Computed values

r²SCAN run on CaNbVO6 [P-31c] finished: electron DOS mass mde = 11 mₑ, effective DOS Nc (T = 300 K) = 9e+20 cm⁻³, energy separation to the next conduction band = 0.00 eV, hole effective mass = 3.1 mₑ, valence-band density-of-states effective mass = 8.5 mₑ, VB effective density of states at room temperature = 6.2e+20 cm⁻³
r²SCAN run on monoclinic Cu2SiS3 finished: electron DOS mass mde = 0.31 mₑ, effective DOS Nc (T = 300 K) = 4.4e+18 cm⁻³, energy separation to the next conduction band = 0.54 eV, hole effective mass = 1.2 mₑ, valence-band density-of-states effective mass = 2.1 mₑ, VB effective density of states at room temperature = 7.4e+19 cm⁻³
r²SCAN run on KBaAsO4 [Pnma] finished: electron DOS mass mde = 0.46 mₑ, effective DOS Nc (T = 300 K) = 7.7e+18 cm⁻³, energy separation to the next conduction band = 1.13 eV, hole effective mass = 7.2 mₑ, valence-band density-of-states effective mass = 12 mₑ, VB effective density of states at room temperature = 1.1e+21 cm⁻³
r2SCAN+U run on BeMnPaO5 [C2/c] finished: electron DOS mass mde = 3.2 mₑ, effective DOS Nc (T = 300 K) = 1.4e+20 cm⁻³, energy separation to the next conduction band of the same spin = 0.21 eV, opposite-spin CB edge relative to the overall CB minimum = 0.71 eV, hole effective mass = 3.9 mₑ, valence-band density-of-states effective mass = 3.7 mₑ
r²SCAN run on AgCuPtF6 [P42nm] finished: electron DOS mass mde = 2.2 mₑ, effective DOS Nc (T = 300 K) = 8.4e+19 cm⁻³, energy separation to the next conduction band = 0.00 eV, hole effective mass = 10 mₑ, valence-band density-of-states effective mass = 24 mₑ, VB effective density of states at room temperature = 2.9e+21 cm⁻³
r2SCAN+U run on CsFeCr2O8 [P-3] finished: electron DOS mass mde = 6.2 mₑ, effective DOS Nc (T = 300 K) = 3.9e+20 cm⁻³, energy separation to the next conduction band of the same spin = 0.11 eV, hole effective mass = 6.4 mₑ, valence-band density-of-states effective mass = 7.0 mₑ, VB effective density of states at room temperature = 4.7e+20 cm⁻³
r2SCAN+U+rVV10 run on ordered Hf0.5Ti0.5I3 [C2/m] finished: electron DOS mass mde = 3.1 mₑ, effective DOS Nc (T = 300 K) = 1.4e+20 cm⁻³, energy separation to the next conduction band of the same spin = 0.28 eV, hole effective mass = 8.7 mₑ, valence-band density-of-states effective mass = 5.5 mₑ, VB effective density of states at room temperature = 3.3e+20 cm⁻³
r2SCAN+U run on FePdTeO6 [P42nm] finished: electron DOS mass mde = 3.1 mₑ, effective DOS Nc (T = 300 K) = 1.4e+20 cm⁻³, energy separation to the next conduction band of the same spin = 0.13 eV, opposite-spin CB edge relative to the overall CB minimum = 0.18 eV, hole effective mass = 2.9 mₑ, valence-band density-of-states effective mass = 5.5 mₑ
r²SCAN run on Ag8SeCl6 [R-3] finished: electron DOS mass mde = 0.24 mₑ, effective DOS Nc (T = 300 K) = 2.9e+18 cm⁻³, energy separation to the next conduction band = 3.11 eV, hole effective mass = 2.3 mₑ, valence-band density-of-states effective mass = 5.8 mₑ, VB effective density of states at room temperature = 3.5e+20 cm⁻³
r²SCAN run on K3ScCr2Se6 [C2/m] finished: electron DOS mass mde = 2.5 mₑ, effective DOS Nc (T = 300 K) = 9.8e+19 cm⁻³, energy separation to the next conduction band of the same spin = 0.10 eV, opposite-spin CB edge relative to the overall CB minimum = 0.51 eV, hole effective mass = 1.3 mₑ, valence-band density-of-states effective mass = 1.4 mₑ
r²SCAN run on SrAgAlF6 [P-31c] finished: electron DOS mass mde = 0.60 mₑ, effective DOS Nc (T = 300 K) = 1.2e+19 cm⁻³, energy separation to the next conduction band = 1.13 eV, valence-band density-of-states effective mass = 44 mₑ, VB effective density of states at room temperature = 7.4e+21 cm⁻³, energy separation between the two highest valence bands = 0.00 eV
r2SCAN+rVV10 run on C38H38O2 [P-1] finished: electron DOS mass mde = 4.1 mₑ, effective DOS Nc (T = 300 K) = 2.1e+20 cm⁻³, energy separation to the next conduction band = 0.80 eV, hole effective mass = 2.9 mₑ, valence-band density-of-states effective mass = 3.5 mₑ, VB effective density of states at room temperature = 1.6e+20 cm⁻³